Computed values

Compound & Symmetry & System & Functional & Remark & Result \\
\hline
AlB$_2$BiO$_6$ & C2, #5 & at 300 K & r2SCAN & - & lattice thermal conductivity within one 100 nm grain (a) 4.0 W/(m K); lattice thermal conductivity within one 100 nm grain (b) 1.5 W/(m K); lattice thermal conductivity within one 100 nm grain (c) 2.8 W/(m K) \\
molybdenum tetrafluoride & Fmmm, #69 & - & r2SCAN + spin-orbit coupling & - & magnetic anisotropy constant 4.93 MJ/m³; magnetic anisotropy energy 1.9 meV per magnetic atom \\
GeIrYb & Pnma, #62 & - & r2SCAN & - & field gradient Vzz (Ir) -8.57 ×10²¹ V/m²; field gradient's asymmetry (Ir) 0.86; quadrupole coupling size (Ir) 169 MHz; highest NQR line (Ir) 94.3 MHz \\
Zn2GeSiN4 & I-4 & Ge on Si's site, in equilibrium with the phases into which the crystal would decompose & r2SCAN with HSE06 band edges & - & formation energy with Fermi level in mid gap 0.07 eV \\
As$_8$Ga$_7$In & F$\bar{4}$3m, #216 & Ga$_{\mathrm{i}}$ center & r2SCAN with HSE06 band edges & - & transition level above valence band (+1/0) 1.05 eV; transition level below conduction band (+1/0) 0.00 eV \\
CoO$_7$P$_2$ & P2$_1$, #4 & - & HSE06 & - & calculated least direct gap 2.44 eV \\
P-4m2 Si3Ge(112) [diamond structure (110)] on F-43m CuCl(110) & - & - & r2SCAN+rVV10 & this method missed its lab check & valence offset (film less substrate) -0.13 eV; conduction offset (film less substrate) -0.57 eV \\
N$_2$NiSe$_2$ & C2/m, #12 & hole carriers & HSE06 + spin-orbit coupling & - & Seebeck coefficient at 600 K (doping 1e+18 per cm³) -9 μV/K \\